DFT results

MoSeTe (space group P-3m1, No. 164), sheet, 5 layers by PBE+D3(BJ) (remark: doubtful) -> electron affinity (EA) 3.72 eV
titania (TiO2), (101) film, about 10 Å thick by LAK -> IP 7.15 eV
half-Heusler TiPtGe (space group F-43m), (110) surface, 6.3 Å film by optB88-vdW (remark: doubtful: it includes the strain energy of another functional's geometry) -> surface formation energy 2.07 J/m²
FeB-type hafnium monosilicide (space group Pnma, No. 62), (010) slab, 7.5 Å film by MS2 (remark: doubtful: it includes the strain energy of another functional's geometry) -> surface formation energy 2.01 J/m²
W2AuAl5 (space group P4/mmm, No. 123) by DFT (PBEsol) -> density of electronic states g(E) within roughly 0.4 eV on either side of the Fermi level 0.302 states/eV per atom
RbKCl2 (space group P4/mmm, No. 123), (110) slab, 13.1 Å film by HSE06@PBE -> computed E_g (direct) 6.006 eV
ZnSn2O5 (space group Cmcm, No. 63), (001) slab, 10.4 Å film by LAK (remark: doubtful: it includes the strain energy of another functional's geometry) -> surface formation energy 1.85 J/m²
WMo2, (010) film, about 9 Å thick ({110} on the underlying cubic axes), with Ta for the outermost Mo by DFT (LDA) -> workfunction 5.01 eV
Ti3MoN2 (space group Imm2, No. 44), (100) slab, 4.1 Å film by PET-OMat-S (machine-learned potential) -> surface formation energy 1.74 J/m²
SiGe2N4 (space group P21/m), (010) surface, 6.0 Å film by DFT (PBEsol) -> IP 6.24 eV
PdNiGeSi (space group Pmm2, No. 25), (110) slab, 9.4 Å film by DFT (r2SCAN) -> workfunction 4.74 eV
rock-salt KCl (space group Fm-3m), neutral Cl vacancy, 32-atom cell by DFT (PBEsol) -> largest on-site spin moment 0.128 μB